bare TiN(100) surface, bis(cyclopentadienyl)dimethylhafnium adsorbed, simulation cell cross-section 1.16 nm² by transition-state theory on rev-vdW-DF2//r2SCAN+rVV10 (remark: not checked against measurements) => molecular desorption activation energy from the local Arrhenius slope at 250 °C 0.70 eV, log10 of the rate coefficient for molecular desorption in s⁻¹ at 150 °C 9.8, log10 of the rate coefficient for molecular desorption in s⁻¹ at 250 °C 11.4, log10 of the rate coefficient for molecular desorption in s⁻¹ at 350 °C 12.4
Al3Zr [I4/mmm], tetragonal D0₂₃ phase, Pearson symbol tI16 by GGA-PBEsol (remark: not checked against measurements) => E_f(Schottky) per formula unit, defects at infinite separation 6.45 eV, formation energy of a well-separated antisite pair 3.46 eV, E_f(V_Al + Al_i) at infinite separation 3.99 eV, E_f(V_Zr + Zr_i) at infinite separation 5.52 eV
c-Si, Os interstitial, charge -1, spin 1/2, about D2d symmetry, nucleus: Os with 10 Si at 2.46 to 2.71 Å, part of the defect and with the most spin by r2SCAN on HSE06 geometries (remark: transition-metal guests' couplings missed their lab check; the orbital term is left out, and may be large; the isotropic part lacks core polarization; in a test radical the isotropic part was over 25% off the all-electron value) => axial part b of the ¹⁸⁹Os hyperfine interaction (A∥ = a_iso + 2b) -22.4 MHz
gas-phase reaction Al(vinyl)Cl2 → AlCl2 + vinyl by a collision-limit estimate on ωB97M(2)//PBE0-D3(BJ) (remark: not checked against measurements) => log10 k_∞ (s⁻¹), upper bound, 200 °C -23.9, log10 k_∞ (s⁻¹), upper bound, 300 °C -16.4, log10 k_∞ (s⁻¹), upper bound, 400 °C -11.2
bond scission of adsorbed CCHCHCO that gives CCCHCO* and H* on molybdenum (110) by RPBE//rev-vdW-DF2 (remark: not checked against measurements) => Δ_rE for separately adsorbed species 0.10 eV
reaction between adsorbed cyclo[C(CH(CH3)2)CHCC(CH3)(O)CHCH] and adsorbed O that yields adsorbed cyclo[C(CH(CH2)(CH3))CHCC(CH3)(O)CHCH] and OH on Ru(10-15) by r2SCAN+rVV10//rev-vdW-DF2 (remark: the same calculation in rev-vdW-DF2 missed its lab check) => transition-state energy relative to the separately adsorbed reactants 1.41 eV
amorphous Al2O3 with 7.2 OH per nm², reaction C3H7Cl2Si* + H2 → C3H8Cl2Si + H* at a full inhibitor layer of trichloro(propyl)silane (bound by Si(nPr)Cl3 + H* → SiC3H7Cl2* + HCl; 2.7 per nm²), 1.11 nm² cell, gas at 10 Pa by transition-state theory on rev-vdW-DF2//r2SCAN+rVV10 (remark: r2SCAN+rVV10 missed its lab check on layers' densities and losses; a higher saddle may lie on the way; one patch of a glass that a learned potential made; other bonds change too; the loss may only thin the layer; the slab has a lower form) => log10 of the net rate per site in s⁻¹ at 150 °C, ignoring competing reactions -21.7, log10 of the net rate per site in s⁻¹ at 250 °C, ignoring competing reactions -17.1, log10 of the net rate per site in s⁻¹ at 350 °C, ignoring competing reactions -14.0, log10 of the net rate per site in s⁻¹ at 450 °C, ignoring competing reactions -11.7
Pd_3 cluster on the clean GaN(10-10) surface, most stable configuration found, no reaction with the surface by GGA-PBEsol (remark: the same calculation in r2SCAN+rVV10 missed its lab check) => E_b/n relative to isolated adatoms (positive = attractive) 0.35 eV, dissociation energy for loss of one atom as an isolated adatom 0.63 eV, E/atom above the bulk metal 1.22 eV, binding energy per atom relative to free atoms (positive = bound) 3.23 eV